Simulation summary

r2SCAN meta-GGA predicts that a Si dangling bond (backed by three O) near the interface of SiO2 on Si0.5Ge0.5(001) strained to Si (3.6 Å into the amorphous SiO2 from interface 2, total charge 0, reaction: Si-H + H2O → Si-OH + H2) (remark: one path at one site in one model; an end point may not be fully relaxed; the products have a lower arrangement; only H's modes are counted; not checked against measurements) has a ZPE(TS) − ZPE(initial state), H isotope of -0.150 eV, a ZPE(TS) − ZPE(initial state), D isotope of -0.106 eV, a zero-point energy correction to the reverse barrier for hydrogen of 0.018 eV, a ZPE(transition state) − ZPE(final state) for deuterium of 0.013 eV, a ΔZPE of reaction for H of -0.167 eV and a ΔZPE of reaction for D of -0.118 eV.
ωB97X-D3(BJ) predicts that the gas-phase silylation MoO2(acac)2 + SiHCl3 → MoO2(SiCl3)(acac) + Hacac (Hacac: acetylacetone (enol), acac: acetylacetonate) has a singlet TS entropy relative to isolated reactants (T = 298 K, p = 1 bar) of -174.7 J/(mol K) and a vibrational zero-point component of Δ‡H on the singlet PES referenced to the separated reactants of -5.3 kJ mol⁻¹.
r²SCAN+rVV10//rev-vdW-DF2 predicts that atomic H adsorbed on Si-terminated C54-TiSi2(111) precovered with 5.9 I per nm² (1.36 nm² cell) (remark: the same calculation in rev-vdW-DF2 missed its lab check on clean surfaces; the surface itself rearranges; the layer has a lower arrangement that the search missed) has a formation energy relative to H2(g) of -0.18 eV and an adsorption energy penalty vs. the clean surface (positive = weaker binding) of 0.13 eV.
ωB97M-V/SMD//B3LYP-D4 predicts that the first intermediate in the aqueous oxidation of the Si-Ge bond of SiF3-Ge(GeH3)3 (a cluster model of SiGe) by peracetic acid (3 further explicit waters, etchant at 1 mol/L, multistep oxidation; at this point: adduct) has a Wiberg bond index of the Si–Ge bond to the leaving group of 0.83, an IAO partial charge of the central Si of 1.70 e, a partial charge on the leaving germanium from intrinsic atomic orbital analysis of -0.23 e and a Wiberg bond order of the new Si–O bond of 0.49.
HISS predicts that an O vacancy plus F close to the interface between SiO2 and a polar face of GaN (1.4 Å into the amorphous SiO2 from interface 2, the N face, (000-1), of GaN against SiO2) (remark: one site in one model; its depth differs with its charge; not checked against measurements) has an Eb vs. free F atom (EF = Ec of GaN, > 0 if bound) of 4.53 eV.
ωB97M-V//r²SCAN+rVV10 gives WF6 on fluorinated MgO(111) with bridging F at a surface density of 13.1 nm⁻² (coverage 1.09 per nm², intact) (remark: not checked against measurements) an adsorption energy, negative when adsorption is favourable of -0.26 eV.
binary-encounter-Bethe (BEB) theory on G0W0 levels//ωB97X-D3(BJ) gives gaseous Sn(iPr)(NMe2) (name: (dimethylamido)(isopropyl)tin) (remark: not checked against measurements) a total electron-impact ionization cross section at 50 eV of 22.0 Å², a total electron-impact ionization cross section at 70 eV of 22.7 Å², a total electron-impact ionization cross section at 100 eV of 21.6 Å², a total electron-impact ionization cross section at 200 eV of 16.6 Å², a total electron-impact ionization cross section at 500 eV of 9.52 Å² and a total electron-impact ionization cross section at 1000 eV of 5.71 Å².
r2SCAN meta-GGA gives Mn-doped GaN (P63mc, 2.78% of Ga sites substituted, 1.2×10²¹ cm⁻³) (periodic array of neutral dopants, at the undoped r2SCAN lattice, site symmetry 3m, no spin-orbit coupling) (remark: not checked against measurements; one dopant per cell can't show mixed charge states) a ratio of free-carrier concentration in the host bands to dopant concentration of 0.00.
rev-vdW-DF2 gives the band of the antisymmetric Hf-Cl stretch of Cl bonded to Hf (one mode per cell) at the reacting site after the step S-H* + HfCl4 → S-HfCl3* + HCl on Ge(100)-(2×1), with one SH and one H on each dimer, and every SH on the same side of the row (1.3 nm² cell) (remark: the product may have lower forms) a ⟨d⟩ of the stretching bonds of 2.394 Å.
r2SCAN meta-GGA gives vacancy-compensated Ga-doped Pca2₁ ZrO2, Ga on 6.25% of cation sites and vacancies on 1.56% of O sites ((001) film at 0% biaxial strain, one quasi-random Zr30Ga2O63 cell, uniform polarization reversal with oxygen crossing the cation planes, through Pbcm) (remark: not checked against measurements) an activation barrier for ferroelectric switching of 143.3 meV per formula unit, an energy of the switched state referenced to the as-built state, dopants staying on the same sites of 9.6 meV per formula unit and a switched charge density along c divided by two (Ps) of 73.1 μC cm⁻².
r²SCAN with semicore states predicts that an In atom (bonded to 5 O at 2.08 to 2.18 Å) in a-InZnO (In:Zn = 2:1) (defect-free, quenched sample 6) (remark: such values missed their lab check, which had only other elements; a learned potential made the glass) has a ¹¹⁵In nuclear quadrupole coupling constant (C_Q) of -159 MHz.
r2SCAN meta-GGA predicts that C on O's site next to N on O's site in HfZrO4 (Pc) (polar orthorhombic phase, Hf and Zr in alternate (001) planes, charge +3, at a 4-fold site of O and a 3-fold site of O, C1 symmetry, local vibrational mode: the 2nd highest of 3, mainly a stretch of O-C) (remark: its lab check passed, but had no case like this; the structure may be metastable in r2SCAN) has a harmonic ¹⁴N → ¹⁵N isotope shift for the defect N atom of -0.7 cm⁻¹, a harmonic vibrational frequency shift on substituting ¹³C for the defect's ¹²C of -27.9 cm⁻¹ and a Δω_harm (¹⁶O → ¹⁸O at an O site 1.37 Å from the defect C) of -15.7 cm⁻¹.
r²SCAN+rVV10 predicts that the reaction O-H* + (O)2InMe* → (O)3In* + CH4 (later ligand exchange; following O-H* + InMe3 → O-InMe2* + CH4 and then O-H* + O-InMe2* → (O)2InMe* + CH4; the grafted In is bonded to two O and one OH of the surface) on hydroxylated α-Al2O3(0001), with 15.3 bridging OH per nm² (1.37 nm² cell) (remark: charges from the smooth valence density) has a net Bader charge of the reacting O at the TS of -1.45 e, a net Bader charge of the reacting H at the TS of 0.42 e, a net Bader charge of the reacting In at the TS of 1.82 e and a net Bader charge of the reacting C at the TS of -0.46 e.
r2SCAN meta-GGA predicts that rutile GeO2 (P42/mnm) with Mo at 6.25% of the Ge positions and a dopant density of 2.2 × 10²¹ /cm³ (periodic array of neutral dopants, at the undoped r2SCAN lattice, no spin-orbit coupling) (remark: not checked against measurements) has an electron–dopant scattering potential (rms matrix element × cell volume) for states 0.90 Å⁻¹ apart and 1.89 eV from the band edge of 44 eV Å³.
r²SCAN on r²SCAN+rVV10 geometries gives the reaction B-N + HCl → B-Cl + H-N of one molecule with one B-N bond in amorphous sp²-bonded BN (at one 1.44 Å bond picked as typical, with the attacked B bonded to 3 N, and the leaving N to 3 B at angles of 110° and 119° to the bond) (remark: the same calculation in r2SCAN+rVV10 missed its lab check on reaction energies; the glass is a bond-switching model) a reaction energy relative to the gas-phase molecule and the pristine glass (negative = exothermic) of 1.48 eV.
harmonic transition-state theory on RPBE//rev-vdW-DF2 gives H2O* → OH* + H* on acac-precovered Rh(111) (1.9 acac/nm²) (1.57 nm² cell, acac: acetylacetonate) a log10(kf/s⁻¹) at 200 °C of 3.3, a log10(kf/s⁻¹) at 300 °C of 5.0, a log10(kf/s⁻¹) at 400 °C of 6.2 and a lg(k_rev/s⁻¹) at 300 °C, site-normalised, unit coverages of 7.1.
RPBE//rev-vdW-DF2 gives the elementary step MoCl5* → MoCl4* + Cl* on tetragonal MoSi2(112) (Si termination) with N(CH3)2 pre-adsorbed at 3.2 per nm² (1.24 nm² cell) (remark: the reactant is unbound in this method, so this means little) an intrinsic activation energy of the surface step, from the adsorbed reactant of 0.41 eV.
r2SCAN meta-GGA predicts that one oxygen atom introduced into the amorphous Ti60Ni40 structure (mean over cells, without zero-point energy) (remark: not checked against measurements; a learned potential made the glass) has a solution energy Es per dissolved atom at the energetically preferred site, from O2 gas (spin S = 1) of -5.88 eV.
binary-encounter-Bethe (BEB) theory on G0W0 levels//ωB97X-D3(BJ) gives gaseous HfF2Cl (name: chlorodifluorohafnium) (remark: not checked against measurements) an ionization rate constant Kiz for Maxwellian electrons at Te = 2 eV of 3.1e-16 m³/s, an ionization rate constant Kiz for Maxwellian electrons at Te = 3 eV of 2.1e-15 m³/s, an ionization rate constant Kiz for Maxwellian electrons at Te = 5 eV of 1.3e-14 m³/s and an ionization rate constant Kiz for Maxwellian electrons at Te = 10 eV of 6.5e-14 m³/s.
LDA on r²SCAN+rVV10 geometries gives a Pca2_1 ZrO2 (011) slab in vacuum (8 cation layers) (polar axis c, at -1.5% biaxial strain, with 1 × (OH⁻ added on the positive face and H⁺ added on the negative face) per 37 Å² cell) (remark: not checked against measurements; the bare film is only metastable) an E_ads per charge pair put on the faces of the bare film by taking up H2O (negative if favourable) of -3.701 eV.
rev-vdW-DF2 gives Mn on Mo's site beside an adatom of H in free-standing monolayer 2H-MoSe2 a stable charge state at midgap Fermi level of 0.00 e.
HSE06 on r²SCAN geometries gives an O atom (of a hydroxyl; neighbours In at 2.19 Å (which has 6 O), In at 2.27 Å (6 O), In at 2.29 Å (5 O); H at 0.973 Å; 0.97 Å from the defect) at interstitial H (charge -1; as a hydroxyl; nearest metals In at 2.6 Å, In at 2.7 Å, In at 2.7 Å, In at 2.9 Å and In at 3.5 Å) in glassy In2O3 (remark: such values missed their lab check; a learned potential made the glass; it may ionize in a larger cell; metals trap two of the electrons, and in HSE06 such forms are almost never as stable as charge +1; includes a lasting rearrangement of the glass) a ¹⁷O quadrupole coupling constant (C_Q) of -5.63 MHz and an electric field gradient asymmetry parameter of 0.19.
PBEsol ΔSCF on r²SCAN+rVV10 geometries predicts that a Si atom (in C2H6ClSi; bonded to 2 C and Cl, and to O of the surface) of reacted SiMe2Cl2 (split into C2H6ClSi (on O) and Cl (on Hf)) on amorphous HfO2 with 6.7 OH per nm² (coverage 0.84 per nm²) (remark: its lab check passed, but had no case like this; one small patch, and a learned potential made the glass; other products may be lower) has a Si 2p3/2 core ionization energy (relative to the vacuum level of the surface with no adsorbate, calibrated using one experimental peak) of 106.07 eV.
r²SCAN+rVV10 gives a shorted FeCAP made of (001)-oriented Pca21 Hf0.5Zr0.5O2 and Mo(110) electrodes (8 cation planes thick, ordered alloy, bcc Mo strained to fit the film, abrupt single-domain model, polarization counted from cubic fluorite, with Hf in place of all the outermost cations at its top interface, at the top electrode) (remark: this method missed its lab check; includes any change in the interface's bonding) a ΔφBn on switching P from pointing toward the electrode to pointing away from it of 0.04 eV and an effective screening length λ_eff of 0.003 Å.